Task: estimate the RPBE//rev-vdW-DF2 result for the reaction Rh(hfac)(CO)2* → Rh(hfac)(CO)* + CO* on Rh(111) (hfac: hexafluoroacetylacetonate).
Answer: E_TS − E_IS, with the adsorbed reactant as initial state 0.27 eV and transition-state energy relative to the gas-phase reactant -0.14 eV

Q: What does r2SCAN+rVV10//rev-vdW-DF2 give for cyclo[CH₂CH₂CH₂CH₂CH₂CH₂CHCH]* → cyclo[CH₂CH₂CH₂CHCH₂CH₂CHCH]* + H* on Ru(0001) (remark: the same calculation in rev-vdW-DF2 missed its lab check)?
A: The E_TS − E_IS, with the adsorbed reactant as initial state is 0.72 eV and the transition-state energy relative to the gas-phase reactant is -1.54 eV.

Task: estimate the r2SCAN+rVV10//rev-vdW-DF2 result for the decomposition of surface-bound SiHCl₃ to surface-bound SiHCl₂ and chlorine adatom on Mo(111) (remark: the same calculation in rev-vdW-DF2 missed its lab check; it probably has a faster way to split; the saddle is mainly another motion than the bond's breaking).
Answer: E_TS − E_IS, with the adsorbed reactant as initial state 0.19 eV and transition-state energy relative to the gas-phase reactant -0.64 eV

Task: estimate the r2SCAN+rVV10//rev-vdW-DF2 result for surface decomposition of SiHCl* to SiH* + Cl* on the Si termination of tetragonal-phase MoSi₂(112) (remark: the same calculation in rev-vdW-DF2 missed its lab check).
Answer: E_TS − E_IS, with the adsorbed reactant as initial state 0.34 eV